DFT results

CrB-type NiB(010) with a β-Ta2N(11-2-1) overlayer by r2SCAN+rVV10 -> work of separation 4.06 J/m², shortest distance across 2.09 Å, contact potential -0.845 eV
rhombohedral Al2O3(01-12) with a tetragonal Ba4Sb2O(101) overlayer, fit 2 by r2SCAN+rVV10 -> work of separation 1.06 J/m², shortest distance across 1.80 Å, interface dipole -1.67 eV
anti-K2NiF4-type Ca4P2O(001) with a zircon-type HfSiO4(110) overlayer by r2SCAN+rVV10 -> work of separation 0.644 J/m², shortest distance across 2.29 Å, interface dipole 0.880 eV
hexagonal WS2(0001) with a rhombohedral Ga2O3(0001) overlayer by r2SCAN+rVV10 -> work of separation 0.478 J/m², shortest distance across 2.74 Å, interface dipole 0.629 eV
tetragonal SnF4(001) with a tetragonal TiAl(110) overlayer by r2SCAN+rVV10 (remark: this method failed a lab check: work of separation) -> work of separation 3.52 J/m²
F-43m GaSb(110) on P-3m1 MgAl2C2(0001) by r2SCAN+rVV10 -> work of separation 0.617 J/m², shortest distance across 2.11 Å, interface dipole 1.21 eV
α-Zn2SiO4(12-3-1) with a cubic PbS(111) overlayer, fit 2 by r2SCAN+rVV10 -> work of separation 0.966 J/m², shortest distance across 2.23 Å, interface dipole -1.11 eV
AgMg(110) bonded to NbN(001) (rock salt structure) by r2SCAN+rVV10 -> work of separation 1.39 J/m², work of adhesion (at most twice the metal's surface energy) 1.39 J/m², contact angle 74.3 degrees, spacing 2.58 Å